{"compound": "Nb2MoGaC2", "space_group": "P63/mmc", "method": "r²SCAN", "theoretical density [g cm⁻³]": 7.97, "decomposition energy (negative if stable) [meV per atom]": 145, "cohesive energy per atom [eV atom⁻¹]": 6.45, "Fermi-level density of states [per eV per atom]": 0.45}
{"compound": "rocksalt sodium chloride", "method": "r2SCAN+rVV10", "theoretical density [g cm⁻³]": 2.25, "decomposition energy (negative if stable) [meV per atom]": -508, "cohesive energy per atom [eV atom⁻¹]": 3.37, "measured": "density 2.163 g/cm³ (rocksalt, single crystal), cohesive energy 640.15 kJ/mol (enthalpy of atomisation at 298.15 K)"}
{"compound": "AcH2I", "space_group": "P-3m1", "method": "r2SCAN+rVV10", "theoretical density [g cm⁻³]": 6.41, "decomposition energy (negative if stable) [meV per atom]": -6, "cohesive energy per atom [eV atom⁻¹]": 3.60}
{"compound": "InGa2P3", "space_group": "Cc", "method": "r2SCAN+rVV10", "theoretical density [g cm⁻³]": 4.42, "decomposition energy (negative if stable) [meV per atom]": 14, "cohesive energy per atom [eV atom⁻¹]": 3.67}
{"compound": "LuCu4Al8", "space_group": "I4/mmm", "method": "r²SCAN", "theoretical density [g cm⁻³]": 5.58, "decomposition energy (negative if stable) [meV per atom]": 3, "cohesive energy per atom [eV atom⁻¹]": 4.06, "Fermi-level density of states [per eV per atom]": 0.26}
{"compound": "YCuTe2", "space_group": "P2/m", "method": "r2SCAN+rVV10", "theoretical density [g cm⁻³]": 6.16, "decomposition energy (negative if stable) [meV per atom]": 22, "cohesive energy per atom [eV atom⁻¹]": 4.43}
{"compound": "PmAgGa3", "space_group": "I-4m2", "method": "r2SCAN+rVV10", "theoretical density [g cm⁻³]": 7.96, "decomposition energy (negative if stable) [meV per atom]": -28, "Fermi-level density of states [per eV per atom]": 0.22}
{"compound": "Ti3NbC4", "space_group": "Cmmm", "method": "r²SCAN", "theoretical density [g cm⁻³]": 5.66, "decomposition energy (negative if stable) [meV per atom]": 1, "cohesive energy per atom [eV atom⁻¹]": 7.29, "Fermi-level density of states [per eV per atom]": 0.23}
{"compound": "La3Cr2N6", "space_group": "I4/mmm", "method": "r²SCAN", "theoretical density [g cm⁻³]": 6.77, "decomposition energy (negative if stable) [meV per atom]": 111, "cohesive energy per atom [eV atom⁻¹]": 5.51, "Fermi-level density of states [per eV per atom]": 0.37}
{"compound": "KAuTl", "space_group": "Pnma", "method": "r²SCAN", "theoretical density [g cm⁻³]": 8.35, "decomposition energy (negative if stable) [meV per atom]": 2, "cohesive energy per atom [eV atom⁻¹]": 2.40, "Fermi-level density of states [per eV per atom]": 0.48}
{"compound": "MgZr2Cu", "space_group": "P4mm", "method": "r²SCAN", "theoretical density [g cm⁻³]": 5.64, "decomposition energy (negative if stable) [meV per atom]": 31, "cohesive energy per atom [eV atom⁻¹]": 4.31, "Fermi-level density of states [per eV per atom]": 0.48}
{"compound": "ordered Bi2Te2.5Se0.5", "space_group": "Cm", "method": "r2SCAN+rVV10", "theoretical density [g cm⁻³]": 7.57, "decomposition energy (negative if stable) [meV per atom]": 17, "cohesive energy per atom [eV atom⁻¹]": 2.83}
{"compound": "ReGe2", "space_group": "Pnma", "method": "r²SCAN", "theoretical density [g cm⁻³]": 11.91, "decomposition energy (negative if stable) [meV per atom]": 156, "cohesive energy per atom [eV atom⁻¹]": 4.89, "Fermi-level density of states [per eV per atom]": 0.37}
{"compound": "Bi3AsTe6", "space_group": "R3m", "method": "vdW-DF-cx", "theoretical density [g cm⁻³]": 7.58, "decomposition energy (negative if stable) [meV per atom]": 13}
{"compound": "PrAuTe2", "space_group": "Pbcm", "method": "r2SCAN+rVV10", "theoretical density [g cm⁻³]": 8.57, "decomposition energy (negative if stable) [meV per atom]": 25}
{"compound": "Ag2Cr3TaS8", "space_group": "R-3m", "method": "r²SCAN", "theoretical density [g cm⁻³]": 4.97, "decomposition energy (negative if stable) [meV per atom]": 3, "cohesive energy per atom [eV atom⁻¹]": 4.30}